CrMn3Te8 (R-3m)
functional: rVV10
mean atomic volume: 27.3 Å3/atom

AgCaSr (C2/m, monoclinic)
functional: r2SCAN+D3(BJ)
mean atomic volume: 34.4 Å3/atom

Ca₂GeTe₃ (Immm, orthorhombic)
functional: DFT (LDA)
mean atomic volume: 28.9 Å3/atom

Rh₂SiTi (I4/mmm, tetragonal)
functional: DFT-r2SCAN
mean atomic volume: 13.6 Å3/atom